Simulation summary

crystal, symmetry, case, theory, remark, highest phonon wavenumber at q = 0 (without LO–TO splitting) [cm-1]
yttrium palladium telluride (Y₂PdTe), R3̄m, -, HSE06, without LO-TO splitting, 158
ZrAgGa2, P4/mmm, at 1.5 GPa, SG4, without LO-TO splitting, 233